Compound & System & Method & Remark & Stable charge state across the In0.5Ga0.5As band gap [e] \\
\hline
regular As-As bond with added F near the interface of Al2O3 on As-terminated In0.5Ga0.5As(001) & distance from interface 1 1.2 Å, within In0.5Ga0.5As, upper (001) face ending in As and adjoining Al2O3 & r²SCAN & one site in one model; shallow levels aren't counted; the passivant doesn't stay bonded at the defect; includes a wider rearrangement of the stack & -1 \\